Calculated properties

Q: What does r2SCAN with HSE06 band edges give for Pd on Al's site in Al7BN8 [Cm] (an ordered alloy, on the 4b site with 4 N neighbours at a mean 1.90 Å) (remark: less sure for a partly filled d or f shell; an unsure finite-size correction; the host's gap may be too narrow)?
A: The transition level above valence band (-2/-3) is 3.74 eV and the transition level below conduction band (-2/-3) is 1.34 eV.

Q: What does HSE06 on r2SCAN+rVV10 geometries give for wz-AlN:Ca,Sn with 4.17% Ca and 4.17% Sn as percentages of all cation sites (unstressed, one Al₄₄Ca₂Sn₂N₄₈ SQS, uniform polarity inversion across the flat-layer hexagonal state) (remark: not checked against measurements)?
A: The switching barrier is 234.7 meV per formula unit.

Task: estimate the r2SCAN on HSE06 geometries result for a calcium-for-aluminum substitution complexed with a germanium-for-aluminum substitution in corundum (alumina) (charge -1, spin 1/2, about C3 symmetry, nucleus: Ge with 6 O at 2.02 to 2.05 Å, part of the defect and with the most spin) (remark: this charge is never the stable one).
Answer: quadrupole coupling eQVzz/h of ⁷³Ge 6.94 MHz and net spin on the atom (in its Voronoi cell) 0.401 electrons

Q: What does HSE06 on r2SCAN geometries give for an O atom (bonded to 1 In and 3 Zn; 2.34 Å from the defect) at an O vacancy holding one H (charge +1; as H on metal; the missing O was bonded to 5 Zn; nearest metals Zn at 1.9 Å, Zn at 2.0 Å, Zn at 2.1 Å, Zn at 2.4 Å and Zn at 2.5 Å) in amorphous In-Zn oxide (In:Zn = 1:2) (remark: such values missed their lab check; a learned potential made the glass)?
A: The quadrupole coupling C_Q of ¹⁷O is 3.38 MHz.

Q: What does rev-vdW-DF2 give for the atomic-N-covered Al/Cu-terminated η2-CuAl(001) surface (axes b < c < a) (surface cell area 1.23 nm²) (remark: not checked against measurements; the surface itself rearranges; may be far too high, as forms that rebuild the surface were set aside)?
A: The mean formation energy per adsorbate (8.1 per nm², against N2(g)) is -0.82 eV.

Task: estimate the optB86b-vdW on r2SCAN geometries result for rhodium diffusing by the vacancy mechanism in CoSi₂ (cobalt disilicide) [Fm3̄m, #225] (Rh_Si + V_Si start, lowest-energy pair with Rh on the Co site, rich limits from the elemental phases or spontaneous vacancy formation, competing phases ignored) (remark: the same calculation in r2SCAN missed its lab check; an upper bound; a lower path may be missing; diffusion in real samples may be far faster).
Answer: activation energy of diffusion with equilibrium vacancies (Co-rich) 2.92 eV and activation energy of diffusion with equilibrium vacancies (Si-rich) 3.59 eV

Task: estimate the LC-ωPBE-D3(BJ)/SMD//B3LYP-D4 with no outer waters result for the aqueous equilibrium [Cu(H2O)6]²⁺ + C9H6NO⁻ ⇌ [Cu(C9H6NO)(H2O)4]⁺ + 2 H2O (ligand, in any protonation state: 8-hydroxyquinolinate) (remark: the same calculation in ωB97M-V/SMD missed its lab check; the method's mean absolute error on like measurements is 10.4 log units).
Answer: log10 of the binding constant at 25 °C 25.4

Q: What does r2SCAN molecular dynamics give for one impact of a neutral 50 eV Ar atom on reconstructed clean β-Si₃N₄(0001) (at 75° polar incidence onto a 0 K slab, trajectory passing 1.55 Å from N 0.5 Å below the top and 1.64 Å from Si 0.9 Å below the top) (remark: not checked against measurements; one trajectory, not a mean)?
A: The number of the slab's bonds left broken is 0.00.

Q: What does r2SCAN on HSE06 geometries give for a chlorine-for-oxygen substitution complexed with a tantalum-for-zirconium substitution in monoclinic zirconia [P2₁/c, #14] (charge -1, spin 1/2, on the O site with 3 Zr at a mean 2.09 Å, about C1 symmetry, nucleus: O with 3 Zr at 2.08 to 2.27 Å and 1 Ta at 2.16 Å, 2.16 Å from the atom with the most spin) (remark: this charge is never the stable one)?
A: The quadrupole coupling eQVzz/h of ¹⁷O is -1.88 MHz and the net spin on the atom (in its Voronoi cell) is 0.041 electrons.

Q: What does harmonic transition-state theory on RPBE//rev-vdW-DF2 give for the reaction Cu(P(CH3)3)(acac)* → Cu(acac)* + P(CH3)3* on Al-terminated θ-CuAl2(001) precovered with 5.5 C2H5 per nm² (1.83 nm² cell, acac: acetylacetonate) (remark: the surface itself rearranges; the layer rearranges into a higher form than its reference, and a lower one may exist; a lower path, on which other bonds change too, may exist; any barrier to entering the layer is left out; may be too fast, as any rise to the separated fragments isn't counted)?
A: The log10 of the reaction probability per collision from the gas (300 °C, if the layer doesn't block it) is -41.1.

Q: What does HSE06 (partly with r2SCAN force constants) + T-matrix and Boltzmann transport give for a tin-for-zinc substitution in ZnTe (zinc telluride) [F4̄3m, #216] (charge q = 0, off-site relaxation of Sn, quasi-interstitial beside the vacant site) (remark: the same calculation in r2SCAN missed its lab check)?
A: The lattice thermal conductivity at 300 K (1e17 defects/cm³) is 17.9 W/(m K), the lattice thermal conductivity at 300 K (1e18 defects/cm³) is 17.6 W/(m K), the lattice thermal conductivity at 300 K (1e19 defects/cm³) is 15.0 W/(m K), the lattice thermal conductivity at 300 K (1e20 defects/cm³) is 8.02 W/(m K) and the lattice thermal conductivity at 300 K (1e21 defects/cm³) is 2.91 W/(m K).

Task: estimate the ωB97X-D3(BJ) result for the transition state of the gas-phase protolysis MoO2F2 + (CH3)2NNH2 → MoO2(CH3N(CH3)NH)F + HF (along the singlet reaction coordinate).
Answer: H-F distance (forming bond) 1.14 Å and H-F Mayer bond order (forming bond) 0.52

Task: estimate the RPBE at r2SCAN's lattice result for a carbon-for-oxygen substitution complexed with a scandium-for-hafnium substitution in ordered Hf₀.₅Zr₀.₅O₂ [Pc, #7] (polar orthorhombic phase, Hf and Zr in alternate (001) planes, charge +1, at a 3-fold site of O, C1 symmetry, local vibrational mode: the only one, mainly a stretch of O-C) (remark: its lab check passed, but had no case like this; the structure may be metastable in r2SCAN; the ground state's spin is unsure).
Answer: harmonic wavenumber (96-site cell, one k-point) 970 cm-1

Task: estimate the r2SCAN+rVV10 result for a gain peak (mostly the O-H stretch of hydrogen-bonded OH bonded to Si) in the infrared difference spectrum (after less before, reacting groups only, field normal to the surface, 20 cm-1 line width) of the step Hf-O-H* + SiMe3(NMe2) → Hf-O-SiMe3* + HNMe2 (earlier: HfCl4 binds at O-H and loses Cl as HCl, then H2O replaces the grafted group's Cl with OH, releasing HCl (three times)) on α-cristobalite SiO2(101) with 4.9 single silanols per nm² (1.6 nm² cell) (remark: such values missed their lab check in r2SCAN+rVV10; the product may have lower forms).
Answer: harmonic wavenumber 3429 cm-1

Task: estimate the binary-encounter-Bethe (BEB) theory on Hartree-Fock orbitals with an ωB97M-V threshold result for gaseous GeH2(OMe) (name: dihydrido(methoxo)germanium) (remark: this method missed its lab check).
Answer: peak total electron-impact ionization cross section 8.33 Å²

Q: What does r2SCAN on HSE06 geometries give for a nitrogen-for-oxygen substitution complexed with a silicon-for-germanium substitution in rutile germanium dioxide [P4₂/mnm, #136] (charge 0, spin 1/2, about C2v symmetry, nucleus: N with 1 Si at 1.89 Å and 2 Ge at 1.93 Å, part of the defect and with the most spin) (remark: in a test radical the isotropic part was over 25% off the all-electron value)?
A: The isotropic ¹⁴N hyperfine coupling a is 60.2 MHz and the axial ¹⁴N hyperfine coupling b (A∥ = a + 2b) is 41.9 MHz.

Task: estimate the LAK + Landauer transport result for C at the Σ17 (530)[001] symmetric tilt grain boundary in bcc W (interstitial, 1.14 solute atoms per nm²) (remark: the same calculation in r2SCAN missed its lab check on pure metals' clean boundaries; may not be converged).
Answer: specific resistance added to the clean boundary's -0.22 fΩ m², specific resistance 1.55 fΩ m², mean electron reflection probability 53.2 % and Landauer conductance per area 0.3439 ×10¹⁵ S/m²

Task: estimate the r2SCAN on HSE06 geometries result for an arsenic-on-gallium antisite complexed with a hydrogen interstitial in zinc-blende gallium arsenide [F4̄3m, #216] (charge 0, spin 1/2, about C3v symmetry, nucleus: Ga with 4 As at 2.45 to 2.46 Å, 6.05 Å from the atom with the most spin, mean of 6 alike) (remark: this charge is never the stable one).
Answer: net spin on the atom (in its Voronoi cell) 0.006 electrons

Task: estimate the harmonic transition-state theory on r2SCAN+rVV10//rev-vdW-DF2 result for the reaction Ir(C2H4)2(Cp)* → Ir(C2H4)(Cp)* + C2H4* on Ir(111) precovered with 5.0 O per nm² (surface cell area 1.61 nm²) (remark: the same calculation in rev-vdW-DF2 missed its lab check on clean surfaces' barriers; any barrier to entering the layer is left out; may be too fast, as any rise to the separated fragments isn't counted).
Answer: log10 of the reaction probability per collision from the gas (300 °C, if the layer doesn't block it) -3.3

Task: estimate the r2SCAN ΔSCF on HSE06 geometries result for an added F atom (bonded to 1 Al at 1.74 Å; 0.1 Å into the amorphous Al2O3 from the interface) at an As dangling bond (backed by one Al, one Ga and one In) with added F (charge -1; spin moment 1 μB; 0.3 Å into the In0.5Ga0.5As from the interface) in a stack of As-terminated In₀.₅Ga₀.₅As(001) capped with Al₂O₃ (remark: atoms' shifts narrowly missed their lab check; one small model of the interface; the alloy is an ordered stand-in; the mean of any spin-split line; the passivant doesn't stay bonded at the defect; the defect has rebonded away from its first site).
Answer: core-level F 1s binding energy (from the valence band maximum of In0.5Ga0.5As, calibrated to one measured line) 684.12 eV

Task: estimate the transition-state theory on rev-vdW-DF2 with r2SCAN+rVV10's prefactor result for Cr/H/Si(100)-(2×1) (single Cr adatom, one H per dimer atom) (remark: the same calculation in r2SCAN+rVV10 missed its lab check on barriers; the adatom is metastable, as it's lower once it enters or rearranges the surface; it lies within the top layers, so is no ordinary adatom; assumes that the spin changes freely along the path).
Answer: rate per path of hopping in the easiest direction (25 °C) 8700 s⁻¹, rate per path of hopping in the easiest direction (100 °C) 490000 s⁻¹, rate per path of hopping in the easiest direction (250 °C) 4.8e+07 s⁻¹ and rate per path of hopping in the easiest direction (400 °C) 6.1e+08 s⁻¹

Q: What does RPBE-D3//r2SCAN+rVV10 give for WF₆ on hydroxylated MgO(111) (13.1 μ-OH per nm²) (coverage 1.09 per nm², reacted: split into WOF5 (with O from the surface, unbound) and F (on Mg), 1 W-F bond opened) (remark: not checked against measurements; other products may be lower)?
A: The reactive adsorption energy from the gas (negative if exothermic) is -2.28 eV.

Task: estimate the HSE06 result for Y on Al's site next to Zr on Al's site in wurtzite AlN [P63mc] (charge -1, spin 1, about Cs symmetry, nucleus: N with 2 Al at 1.80 Å, 1 Zr at 2.10 Å and 1 Y at 2.25 Å, 2.1 Å from the atom with the most spin) (remark: sensitive to the k-mesh).
Answer: isotropic ¹⁴N hyperfine coupling a -1.98 MHz, axial ¹⁴N hyperfine coupling b (A∥ = a + 2b) -0.72 MHz, quadrupole coupling eQVzz/h of ¹⁴N 0.73 MHz, field-gradient asymmetry η 0.72, net spin on the atom (in its Voronoi cell) 0.094 electrons and net s spin on the atom (in its PAW sphere) -0.001 electrons

Q: What does r2SCAN ΔSCF on HSE06 geometries give for a Si atom (bonded to 1 H at 1.48 Å, 2 Si at 2.32 to 2.33 Å and 1 Ge at 2.38 Å; bonded to the added H; 1.6 Å into the Si0.75Ge0.25 from the Si0.75Ge0.25/SiO2 interface at the channel's upper face) at a Si vacancy with added 2 H (charge -1; spin moment 1 μB; 2.5 Å into the Si0.75Ge0.25 from the Si0.75Ge0.25/SiO2 interface at the channel's upper face) in a stack of Si₀.₇₅Ge₀.₂₅(001) channel strained to Si with HfO₂/SiO₂ as gate dielectric (remark: atoms' shifts narrowly missed their lab check; one small model of the interface; the alloy is an ordered stand-in; the mean of any spin-split line; the frozen core made Si's shifts 12% too large in test molecules)?
A: The core-level Si 2p binding-energy shift (relative to the same atom without the defect) is -0.31 eV.